First-principles data

crystal, theory, lowest zone-center optical phonon frequency (negative if imaginary) [1/cm]
L12 PdCu₃, LDA, 156.0